formula & case & theory & result \\
\hline
first transition state in the aqueous cleavage of the Ge-N bond of GeF3-NHGe(OH)3 (a cluster model of the oxidised surface of a nitride of Ge) by HF2⁻ & 3 further explicit waters, etchant at 1 mol/L, associative path; at this point: Ge-O forms & B3LYP-D4/C-PCM & Ge-N distance (bond to the leaving group) 1.773 Å; magnitude of the imaginary frequency 173 cm-1; Ge-O distance (forming bond) 3.245 Å; angle between the forming bond and the bond to the leaving group 79 degrees \\
fourth transition state in the aqueous cleavage of the Ge-N bond of GeF3-NHGe(OH)3 (a cluster model of the oxidised surface of a nitride of Ge) by HCl & 3 further explicit waters, etchant at 1 mol/L, its parts already together, associative path; at this point: H transfer & B3LYP-D4/C-PCM & Ge-N distance (bond to the leaving group) 2.063 Å; magnitude of the imaginary frequency 514 cm-1 \\